First-principles data

hafnium(IV) silicate (space group I4₁/amd), B incorporated on the Si sublattice, charge -1, D2d symmetry, atom: the defect's B, with 4 O as neighbours | r2SCAN | on-site force constant along the stiffest axis (all other atoms fixed) 25.5 eV/Å² | middle eigenvalue of the on-site force-constant matrix with all other atoms held fixed 20.9 eV/Å² | lowest eigenvalue of the single-atom Hessian (all other atoms frozen) 20.7 eV/Å²
AlAu (space group P2₁/m), O interstitial, unit cell angle β = 92° | RPBE + defect scattering theory (remark: not checked against measurements; a host atom left its site as it relaxed) | average residual resistivity per at.% over crystal directions, dilute limit 16.9 μΩ cm per at.%